{"formula": "LaAlH₆", "sg": "R-3m", "case": "under biaxial strain of +1% in the (0001) plane", "xc": "DFT-HSE06", "calculated band gap [eV]": 3.35}